Computed values

r²SCAN run on GaHf3N5 [I-4m2] finished: computed VBM–CBM gap = 0.0 eV
HSE run on Be4BC2 [R-3m] finished: computed VBM–CBM gap = 0.6 eV
r²SCAN run on Fe3NiGe4 [R3], (21-31) surface finished: surface energy σ = 1.2 J m-2
r2SCAN+rVV10 run on HfNb2O7 [Cm] finished: formation energy from the elements = -3.2 eV per atom
r²SCAN run on FeNi4AsTe2 [Pc] finished: computed VBM–CBM gap = 0.0 eV
r2SCAN+rVV10 run on Ga2GeS(110) surface [I-42d] finished: surface energy σ = 0.8 J m-2
r2SCAN+rVV10 run on NbMn2(107) surface [I4/mmm] finished: surface energy σ = 2.4 J m-2
r²SCAN run on Ti2TcIr [Fm-3m] finished: net magnetization = 0.0 μB/atom
r²SCAN run on Ir2PdGe [I4/mcm] finished: cell volume per atom = 14 Å^3/atom
r²SCAN run on Mg2RuO4 [P4122] finished: net magnetization = 0.0 μB/atom
r2SCAN+U run on YW2O6 [C2/m] finished: maximum local magnetic moment = 0.63 Bohr magnetons, μ_0M = 0.00 T, spin polarization ratio at the Fermi energy (absolute value) = 0.00 %
HSEsol run on ZnSb2Te4 [Fd-3m] finished: mass density = 6.04 g/cm^3, energy relative to competing phases = 107 meV atom⁻¹
the RPA on the spins' coupling (on r2SCAN+U's orbitals) run on AlCr7O12 [P3] finished: RPA ferromagnetic stabilization energy = -102 meV per magnetic atom
r²SCAN run on chalcopyrite CuAlSe2 [I-42d] finished: B_0 = 72 GPa; vs experiment: bulk modulus 84 GPa (chalcopyrite)
r2SCAN+rVV10 run on GeBN2Cl [P1] finished: cell volume per atom = 17 Å^3/atom
r²SCAN run on rock salt magnesium oxide finished: mass density = 3.60 g/cm^3, energy relative to competing phases = -1570 meV atom⁻¹, cohesive energy = 5.25 eV per atom; vs experiment: density 3.58 g/cm³ (magnesia), cohesive energy 998.57 kJ/mol, or 5.1747 eV per atom (298 K)
PBEsol+DMFT at 600 K with a fixed double counting run on MgHfVN3 [C2/m], double counting: fixed, bands: pbesol, kelvin: 600 finished: magnetic-ion contribution to the states at the poorer edge of the DMFT gap (0 if there is no gap or a wide band sets it) = 0.00 %
r²SCAN run on Sr2Cu3Co2N3 [Pmmm] (remark: the magnetic order is undecided) finished: maximum local magnetic moment = 1.70 Bohr magnetons, μ_0M = 0.03 T, spin polarization ratio at the Fermi energy (absolute value) = 64 %, ferromagnetic stabilization energy relative to the lowest competing magnetic order = 0.0 meV per magnetic atom
r²SCAN run on Ca2MgO3 [P6_3/mmc] finished: net magnetization = 0.0 μB/atom
r²SCAN run on Li2BeCl4 [I-4] finished: cell volume per atom = 21 Å^3/atom
r²SCAN run on FeCoAl3(20-21) surface [P3m1] finished: surface energy σ = 1.8 J m-2
r²SCAN run on NiInC [Pm] finished: mass density = 6.95 g/cm^3, energy relative to competing phases = 67 meV atom⁻¹, cohesive energy = 4.97 eV per atom, total DOS at the Fermi energy = 0.37 per eV per atom
r²SCAN run on LiBe4In4Al5Si6N20(110) surface [Pc] (remark: perhaps lowered by a distortion) finished: surface energy σ = 2.2 J m-2
r2SCAN+rVV10 run on sulvanite Cu3NbTe4 [P-43m] finished: B_0 = 38 GPa